1. amorphous SiO2 with 4.1 OH per nm², reaction O-[C4H12NSi]* + MoO2Cl2 → O-MoOCl2(O[C4H12NSi])* at a full inhibitor layer of bis(dimethylamino)dimethylsilane (bound by SiMe2(NMe2)2 + H* → SiC4H12N* + C2H7N; 2.1 per nm²), 1.45 nm² cell: r2SCAN+rVV10 (remark: not checked against measurements; one patch of a glass that a learned potential made; the slab has a lower form) apparent barrier (transition state vs. separated reactants) 1.08 eV, Ea from the adsorbed state 1.98 eV, ΔEr for forming the adsorbed products from the non-interacting reactants -0.35 eV